Compound  Symmetry  Functional  Result
YbMg$_4$S$_5$  R$\bar{3}$m, #166  HSE06  calculated smallest direct gap 2.04 eV
La$_2$Zn$_5$Pb  Cmcm, #63  r2SCAN  rms Fermi velocity 3.61 10⁵ m/s; intermediate-to-minimum plasma frequency ratio 1.3
niobium tribromide  P6$_3$/mcm, #193  r2SCAN+rVV10  net magnetization 0.0 Bohr magnetons per atom
Sr4Cu4Cd  P-3m1  r2SCAN  width of the energy window where the principal components of Re ε differ in sign 0.00 eV; CIE 1976 a,b chroma 16; L* value 82; a* (+ red, − green) 5; b* 15; lowest plasma energy ħω_p over all polarisations 3.57 eV